Calculated properties

Task: estimate the transition-state theory on optB88-vdW//r²SCAN+rVV10 result for the reaction [C4H9S]* + Ru(chd)(CO)3 → [C4H9S]Ru(chd)(CO)2* + CO (Ru(chd)(CO)3 = tricarbonyl(1,3-cyclohexadiene)ruthenium) at a full inhibitor layer of butanethiol (bound by BuSH → C4H9S* + ½ H2; 6.1 per nm²), less one molecule per cell, on bare Cu(111) (1.48 nm² cell, gas at 10 Pa) (remark: not checked against measurements; from a constrained structure, not a true saddle; with estimated vibrations).
Answer: Arrhenius activation energy of the reaction from the adsorbed state (250 °C) 3.16 eV, log10 of the rate constant of the reaction from the adsorbed state in s⁻¹ (250 °C) -17.9 and log10 of the reaction probability per collision (250 °C) -29.3

Task: estimate the transition-state theory on optB88-vdW//r²SCAN+rVV10 result for the reaction C5H7O2* + H2 → Hacac + H* at a full inhibitor layer of acetylacetone (enol) (bound by Hacac → C5H7O2* + H*; 2.6 per nm²) on clean C54-TiSi₂(001) (surface cell area 1.57 nm², p = 10 Pa) (remark: r2SCAN+rVV10 missed its lab check on layers' densities and losses; from a constrained structure, not a true saddle; the slab has a lower form; with estimated vibrations).
Answer: Arrhenius activation energy of the reaction from the adsorbed state (250 °C) 1.02 eV, log10 of the rate constant of the reaction from the adsorbed state in s⁻¹ (250 °C) 1.0 and log10 of the reaction probability per collision (250 °C) -23.8

Task: estimate the transition-state theory on optB88-vdW//r²SCAN+rVV10 result for the reaction C4H9O3P* + H* + H2O → BuPO3H2 + OH* at a full inhibitor layer of butylphosphonic acid (bound by BuPO3H2 → PC4H10O3* + H*; 2.8 per nm²) on model of the native oxide film on cobalt, wurtzite CoO(0001) with bridging OH at a surface density of 5.7 nm⁻² (surface cell area 1.40 nm², p = 10 Pa) (remark: r2SCAN+rVV10 missed its lab check on layers' densities and losses; a higher saddle may lie on the way; an unconfirmed saddle; includes a rearrangement of the surface; this method nearly closes the oxide's gap; with estimated vibrations).
Answer: Arrhenius activation energy of the reaction from the adsorbed state (250 °C) 1.34 eV and log10 of the rate constant of the reaction from the adsorbed state in s⁻¹ (250 °C) 2.5

Q: What does transition-state theory on HSE06-D3(BJ)//r²SCAN+rVV10 give for the reaction O-H* + MoCl5 → O-MoCl4* + HCl at a full inhibitor layer of trimethoxy(propyl)silane (bound by Si(nPr)(OMe)3 + H* → SiC5H13O2* + CH4O; 2.0 per nm²), less one molecule per cell, on amorphous WO3 with 4.1 OH per nm² (a model of tungsten's native oxide) (1.46 nm² cell, gas at 10 Pa) (remark: not checked against measurements; from a constrained structure, not a true saddle; its electronic state is in doubt; one patch of a glass that a learned potential made; with estimated vibrations)?
A: The Arrhenius activation energy of the reaction from the adsorbed state (400 °C) is 1.00 eV, the log10 of the rate constant of the reaction from the adsorbed state in s⁻¹ (400 °C) is 5.7 and the log10 of the reaction probability per collision (400 °C) is -4.3.

Task: estimate the transition-state theory on r²SCAN+rVV10 result for the reaction MoO2Cl2 → MoO2Cl* + Cl* at a full inhibitor layer of (dimethylamino)trimethylsilane (bound by SiMe3(NMe2) → SiC3H9* + C2H6N*; 1.2 per nm²) on W(110), with half a layer of O in threefold hollows (2×1) (1.70 nm² cell, gas at 10 Pa) (remark: not checked against measurements; an unconfirmed saddle; with estimated vibrations).
Answer: Arrhenius activation energy of the reaction from the adsorbed state (400 °C) 0.19 eV, log10 of the prefactor of the reaction from the adsorbed state in s⁻¹ (400 °C) 13.2, log10 of the rate constant of the reaction from the adsorbed state in s⁻¹ (400 °C) 11.8, log10 of the reverse rate constant in s⁻¹ (400 °C) 9.9 and log10 of the forward rate per site in s⁻¹, ignoring the reverse reaction (400 °C) 4.2

Task: estimate the transition-state theory on ωB97M-V//r²SCAN+rVV10 result for the reaction MoO2Cl2 → MoO2Cl* + Cl* (with one of the surface's O pulled off it and onto the Mo in the product's settled form) on amorphous HfO₂ surface with 6.7 F atoms per nm² (surface cell area 1.19 nm², p = 10 Pa) (remark: r2SCAN+rVV10 missed its lab check on sticking probabilities; includes a rearrangement of the surface; one patch of a glass that a learned potential made; the slab has a lower form).
Answer: Arrhenius activation energy of the reaction from the adsorbed state (250 °C) 0.42 eV, log10 of the rate constant of the reaction from the adsorbed state in s⁻¹ (250 °C) 8.9 and log10 of the forward rate per site in s⁻¹, ignoring the reverse reaction (250 °C) 4.2

Task: estimate the transition-state theory on rev-vdW-DF2//r²SCAN+rVV10 result for the reaction Si-H* + Si3H8 → Si-SiH3* + SiH3(SiH3) on Si(110) surface with each topmost Si atom capped by one hydrogen atom (surface cell area 1.25 nm², p = 10 Pa) (remark: this method missed its lab check on sticking probabilities).
Answer: Arrhenius activation energy of the reaction from the adsorbed state (250 °C) 2.28 eV, log10 of the rate constant of the reaction from the adsorbed state in s⁻¹ (250 °C) -10.3, log10 of the reverse rate constant in s⁻¹ (250 °C) -10.7 and log10 of the reaction probability per collision (250 °C) -24.1

Q: What does transition-state theory on rev-vdW-DF2//r²SCAN+rVV10 give for the reaction O-H* + HfCp2Cl2 → O-Hf(C5H5)2Cl* + HCl (HfCp2Cl2 = dichlorobis(cyclopentadienyl)hafnium) on disordered RuO₂ layer on Ru(0001), with 3.8 OH per nm² (a model of ruthenium's native oxide) (surface cell area 1.57 nm², p = 10 Pa) (remark: this method missed its lab check on sticking probabilities; a lower path may exist; includes a rearrangement of the surface; its electronic state is in doubt; one patch of a glass that a learned potential made)?
A: The Arrhenius activation energy of the reaction from the adsorbed state (250 °C) is 0.57 eV and the log10 of the rate constant of the reaction from the adsorbed state in s⁻¹ (250 °C) is 7.6.

Q: What does transition-state theory on r²SCAN+rVV10 give for the reaction [C4H9S]* + Si2Cl6 → Cl* + [C4H9S]Si(SiCl3)Cl2 at a full inhibitor layer of butanethiol (bound by BuSH → C4H9S* + ½ H2; 5.6 per nm²) on bare TiN(100) (1.78 nm² cell, gas at 10 Pa) (remark: not checked against measurements; from a constrained structure, not a true saddle; the reference layer relaxed to a lower form; the top may be a constrained point on the way into the layer; with estimated vibrations)?
A: The Arrhenius activation energy of the reaction from the adsorbed state (400 °C) is 3.45 eV, the log10 of the prefactor of the reaction from the adsorbed state in s⁻¹ (400 °C) is 11.8, the log10 of the rate constant of the reaction from the adsorbed state in s⁻¹ (400 °C) is -14.1 and the log10 of the reaction probability per collision (400 °C) is -29.3.

Q: What does transition-state theory on HSE06-D3(BJ)//r²SCAN+rVV10 give for the reaction O-[C3H9Si]* + Hf(NMe2)4 → O-Hf(NMe2)3* + [C3H9Si]NMe2 (Hf(NMe2)4 = tetrakis(dimethylamido)hafnium) at a full inhibitor layer of (dimethylamino)trimethylsilane (bound by SiMe3(NMe2) + H* → SiC3H9* + C2H7N; 3.3 per nm²) on Si₀.₅Ge₀.₅(100) surface in which each Si–Ge dimer has OH on Si and H on Ge, with the OH alternating between the two sides of the row (surface cell area 1.22 nm², p = 10 Pa) (remark: not checked against measurements; from a constrained structure, not a true saddle; one random arrangement of the alloy; with estimated vibrations)?
A: The Arrhenius activation energy of the reaction from the adsorbed state (250 °C) is 3.39 eV, the log10 of the rate constant of the reaction from the adsorbed state in s⁻¹ (250 °C) is -23.9 and the log10 of the reaction probability per collision (250 °C) is -38.1.

Q: What does transition-state theory on r²SCAN+rVV10 give for the reaction O-H* + MoF6 → O-MoF5* + HF on hydroxylated rutile-type SnO₂(110) with 4.7 μ1-OH and 4.7 μ2-OH per nm² (surface cell area 1.29 nm², p = 10 Pa) (remark: this method missed its lab check on sticking probabilities; a lower path may exist; a proton moves first, over the path's highest saddle; includes a surface proton's move; other bonds change too; sensitive to the slab's thickness)?
A: The Arrhenius activation energy of the reaction from the adsorbed state (250 °C) is 0.38 eV, the log10 of the prefactor of the reaction from the adsorbed state in s⁻¹ (250 °C) is 13.5 and the log10 of the rate constant of the reaction from the adsorbed state in s⁻¹ (250 °C) is 9.8.

Q: What does transition-state theory on optB88-vdW//r²SCAN+rVV10 give for the reaction Ta(NtBu)(NMe2)3 → C10H26N4Ta* + H* (by C-H scission; Ta(NtBu)(NMe2)3 = (tert-butylimido)tris(dimethylamido)tantalum) at a full inhibitor layer of butanethiol (bound by BuSH → C4H9S* + ½ H2; 5.9 per nm²) on bare Mo(110) (1.54 nm² cell, gas at 10 Pa) (remark: not checked against measurements; from a constrained structure, not a true saddle; the inhibitors move aside, over an unknown barrier; with estimated vibrations)?
A: The Arrhenius activation energy of the reaction from the adsorbed state (250 °C) is 6.63 eV, the log10 of the rate constant of the reaction from the adsorbed state in s⁻¹ (250 °C) is -54.2 and the log10 of the reaction probability per collision (250 °C) is -66.9.

Q: What does transition-state theory on optB88-vdW//r²SCAN+rVV10 give for the reaction N-H* + Ru(tmm)(CO)3 → N-Ru(CO)3(tmm·H)* (Ru(tmm)(CO)3 = tricarbonyl(trimethylenemethane)ruthenium) on SiO₂(101) (α-cristobalite, NH₂ coverage 4.9 nm⁻²) (surface cell area 1.63 nm², p = 10 Pa) (remark: r2SCAN+rVV10 missed its lab check on sticking probabilities; a lower path may exist; the slab has a lower form; the surface is metastable, as it has a lower form; with estimated vibrations)?
A: The Arrhenius activation energy of the reaction from the adsorbed state (250 °C) is 1.01 eV, the log10 of the rate constant of the reaction from the adsorbed state in s⁻¹ (250 °C) is 2.6, the log10 of the reverse rate constant in s⁻¹ (250 °C) is 5.5 and the log10 of the forward rate per site in s⁻¹, ignoring the reverse reaction (250 °C) is -4.6.

Q: What does transition-state theory on rev-vdW-DF2//r²SCAN+rVV10 give for the reaction [C2H5O]* + HfCl4 → Cl* + [C2H5O]HfCl3 at a full inhibitor layer of ethanol (bound by EtOH → C2H5O* + ½ H2; 5.4 per nm²), less one molecule per cell, on pristine Co(0001) (surface cell area 1.47 nm², p = 10 Pa) (remark: not checked against measurements; from a constrained structure, not a true saddle; the reference layer relaxed to a lower form; the top may be a constrained point on the way into the layer; with estimated vibrations)?
A: The Arrhenius activation energy of the reaction from the adsorbed state (250 °C) is 0.39 eV, the log10 of the rate constant of the reaction from the adsorbed state in s⁻¹ (250 °C) is 8.7 and the log10 of the reaction probability per collision (250 °C) is -6.0.

Task: estimate the transition-state theory on HSE06-D3(BJ)//r²SCAN+rVV10 result for the reaction [C4H12NSi]* + Ru(tmm)(CO)3 → [C4H12NSi]Ru(tmm)(CO)2* + CO (Ru(tmm)(CO)3 = tricarbonyl(trimethylenemethane)ruthenium) at a full inhibitor layer of bis(dimethylamino)dimethylsilane (bound by SiMe2(NMe2)2 + H* → SiC4H12N* + C2H7N; 2.0 per nm²) on Mo native oxide, modeled as a-MoO₃ with 4.1 OH/nm² (surface cell area 1.46 nm², p = 10 Pa) (remark: not checked against measurements; an unconfirmed saddle; one patch of a glass that a learned potential made; with estimated vibrations).
Answer: Arrhenius activation energy of the reaction from the adsorbed state (250 °C) 1.78 eV, log10 of the rate constant of the reaction from the adsorbed state in s⁻¹ (250 °C) -4.0, log10 of the reverse rate constant in s⁻¹ (250 °C) 3.3 and log10 of the reaction probability per collision (250 °C) -17.4

Q: What does transition-state theory on r²SCAN+rVV10 give for the reaction N-H* + MoCl5 → N-MoCl4* + HCl at a full inhibitor layer of phenol (bound by phenol → C6H5O* + H*; 1.7 per nm²), less one molecule per cell, on amorphous Si₃N₄, surface groups: 4.3 NH₂/nm² + 4.3 NH/nm² (surface cell area 1.16 nm², p = 10 Pa) (remark: not checked against measurements; its edge-sharing tetrahedra may be unusually reactive; its electronic state is in doubt; one patch of a glass that a learned potential made; the slab has a lower form; with estimated vibrations)?
A: The Arrhenius activation energy of the reaction from the adsorbed state (400 °C) is 0.69 eV, the log10 of the prefactor of the reaction from the adsorbed state in s⁻¹ (400 °C) is 13.2 and the log10 of the rate constant of the reaction from the adsorbed state in s⁻¹ (400 °C) is 8.0.

Task: estimate the transition-state theory on optB88-vdW//r²SCAN+rVV10 result for the reaction [C6H5N]H* + MoO2(acac)2 → [C6H5N]MoO2(acac)* + Hacac (MoO2(acac)2 = bis(acetylacetonato)dioxomolybdenum) at a full inhibitor layer of aniline (bound by aniline + OH* → C6H6N* + H2O; 4.5 per nm²), less one molecule per cell, on amorphous Al2O3 with 7.2 OH per nm² (1.11 nm² cell, gas at 10 Pa) (remark: not checked against measurements; crowded by its periodic images; one patch of a glass that a learned potential made; the slab has a lower form; with estimated vibrations).
Answer: Arrhenius activation energy of the reaction from the adsorbed state (250 °C) 1.48 eV and log10 of the rate constant of the reaction from the adsorbed state in s⁻¹ (250 °C) -3.9

Task: estimate the transition-state theory on optB88-vdW//r²SCAN+rVV10 result for the reaction SiH2(NEt2)2 → C8H21N2Si* + H* (by C-H scission; SiH2(NEt2)2 = bis(diethylamino)silane) at a full inhibitor layer of butanethiol (bound by BuSH → C4H9S* + ½ H2; 5.7 per nm²) on bare Ru(0001) (1.57 nm² cell, gas at 10 Pa) (remark: not checked against measurements; a higher saddle may lie on the way; an unconfirmed saddle; the inhibitors move aside, over an unknown barrier; with estimated vibrations).
Answer: Arrhenius activation energy of the reaction from the adsorbed state (250 °C) 3.04 eV, log10 of the rate constant of the reaction from the adsorbed state in s⁻¹ (250 °C) -17.8, log10 of the reverse rate constant in s⁻¹ (250 °C) 9.7 and log10 of the reaction probability per collision (250 °C) -30.0

Q: What does transition-state theory on HSE06-D3(BJ)//r²SCAN+rVV10 give for the reaction O-H* + MoOCl4 → O-MoOCl3* + HCl on amorphous InGaZnO4 with 6.9 OH per nm² (1.16 nm² cell, gas at 10 Pa) (remark: r2SCAN+rVV10 missed its lab check on sticking probabilities; a higher saddle may lie on the way; an unconfirmed saddle; from a constrained structure, not a true saddle; includes a rearrangement of the surface; one patch of a glass that a learned potential made; the adsorbed molecule has a nearly broken bond; the slab has a lower form; with estimated vibrations)?
A: The Arrhenius activation energy of the reaction from the adsorbed state (250 °C) is 1.72 eV and the log10 of the rate constant of the reaction from the adsorbed state in s⁻¹ (250 °C) is -3.0.

Task: estimate the transition-state theory on ωB97M-V//r²SCAN+rVV10 result for the reaction Si-H* + Hf(OtBu)4 → Si-Hf(OtBu)3* + tBuOH (Hf(OtBu)4 = tetrakis(tert-butoxo)hafnium) on hydrogen-terminated 4H-SiC(0001) surface with one H bonded to each topmost Si (surface cell area 1.56 nm², p = 10 Pa) (remark: r2SCAN+rVV10 missed its lab check on sticking probabilities; from a constrained structure, not a true saddle; on the hexagonally stacked one of this polytype's two terraces; with estimated vibrations).
Answer: Arrhenius activation energy of the reaction from the adsorbed state (250 °C) 2.23 eV, log10 of the rate constant of the reaction from the adsorbed state in s⁻¹ (250 °C) -12.8 and log10 of the reaction probability per collision (250 °C) -24.1